First-principles data

Q: What does HISS give for a (101)-oriented slab of Ru1 V5 W4 (approx. thickness: 9 Å, orientation: {510} (parent cubic basis), substitution: Nb for outermost V)?
A: The computed energy band gap is 0.00 eV.

Q: What does HSE06 give for the (001) Ge1 Si1 surface [P4$_1$22] (d$_{slab}$ = 12.5 Å, hydrogen termination)?
A: The computed energy band gap is 1.68 eV.
In experiments on Si0.5Ge0.5 (alloy, amorphous), the optical gap is 1.45 eV (film, hydrogenated a-Si,Ge:H, about 50 at.% Ge, glow discharge, Tauc plot).

Q: What does r2SCAN+rVV10 give for a sheet of Zr2Sn2S7Se [Pm] (2 layers)?
A: The computed energy band gap is 0.52 eV.

Task: estimate the HSE12 result for the (010) Ge1 Pd1 Y2 surface [Amm2] (11.6 Å slab).
Answer: computed energy band gap 0.00 eV

Task: estimate the r2SCAN+SOC result for the (110) surface of TiV2Ir [Ama2] (7.8 Å film).
Answer: computed energy band gap 0.00 eV

Task: estimate the HISS result for the (10$\bar{1}$1) Ir3 Sn4 surface [R$\bar{3}$m] (7.1 Å slab).
Answer: computed energy band gap 0.00 eV

Task: estimate the HSEsol result for the (010) Sn2 Sr1 Te3 surface [Immm] (9.6 Å slab).
Answer: computed energy band gap 1.12 eV

Q: What does r²SCAN give for CeGaO3 [Pnma]?
A: The computed energy band gap is 0.41 eV.